rev-vdW-DF2 run on CCHCHCCHCC/Mo(110) finished: shortest bond from adsorbate C to surface Mo = 1.99 Å, longest C-C bond length within the adsorbate = 1.46 Å